Computed values

Ir2Sn (Pnma)
functional: PBEsol
cell volume per atom: 15.9 Å^3/atom

Mn4SnO8 (C2/m)
functional: TASK
remark: not the ground state
maximum spin magnetic moment on a single atom: 3.891 Bohr magnetons

Mg6Y6PdPtAg2Al2 (P-6)
functional: r2SCAN
electronic density of states near the Fermi level (within about 0.4 eV): 0.665 states/eV per atom
energy of mixing ΔE_mix (reference states: Mg3Y3PtAgAl and Mg3Y3PdAgAl, both in space group P-6): -0.471 meV atom⁻¹

YNb2B6 (P6/mmm), (10-10) slab, 4.7 Å thick layer
functional: PBEsol
E_surf: 4.08 J/m²

MoCoP (Pnma), (1 0 0) slab, 5.7 Å thick layer
functional: PBEsol
E_surf: 3.23 J/m²

ScRhIn5 (P4/mmm)
functional: GAM
electronic density of states near the Fermi level (within about 0.4 eV): 0.363 states/eV per atom

BaSi2 (P4332), (001) surface, 11.7 Å film
functional: PET-OMat-S (machine-learned potential)
E_surf: 0.51 J/m²

Fe4Pd3Pt2 (Imm2)
functional: MACE-MPA-0 (machine-learned potential)
transverse sound velocity vt of the polycrystalline aggregate: 2.466 km/s
Debye temperature from elastic constants: 339.1 K

SrPdRhGe2 (P4/nmm), neutral Sr vacancy, 30-atom cell
functional: HSE06
electronic density of states near the Fermi level (within about 0.4 eV): 0.356 states/eV per atom

Mn2Cr3AlS8 (R-3m), neutral sulfur vacancy defect (Vac_S) (next to 1 Al, 2 Cr and 1 Mn), supercell size: 28 atoms, reference: pure elements
functional: HSE06
remark: doubtful: it includes the strain energy of another functional's geometry
formation energy E_f: 3.63 eV

AgZnInTe3 (Cm), (010) surface, 4.5 Å film
functional: r2SCAN
E_surf: 0.24 J/m²

RbPbSbCl6 (P312), neutral lead-on-chlorine antisite (Pb_Cl), 27-atom simulation cell
functional: r2SCAN
average outward displacement of the defect's nearest neighbors: 0.267 Å
largest host-atom relaxation distance: 2.956 Å

perovskite YGaO3, (1 0 0) slab, 11.1 Å thick layer
functional: r2SCAN
ionisation energy: 6.49 eV

Cs4AsP5 (Cm)
functional: r2SCAN
ΔEf: -0.60 eV atom⁻¹

Ni2Si3 (P6_3/mmc), substitutional aluminum impurity at the nickel site (Al_Ni), substituted fraction x = 1/12
functional: vdW-DF2
remark: doubtful: it includes the strain energy of another functional's geometry
substitutional energy: 1.36 eV

Cd4AlZn7S12 (P3m1), intermediate pair configuration
functional: r2SCAN
unit-cell edge length a: 7.844 Å
lattice constant c: 19.61 Å
d_min(Al–Al): 5.508 Å